Calculated properties

formula  space group  theory  bulk elastic modulus [GPa]
W2PN  P-6m2  DFT (r2SCAN)  313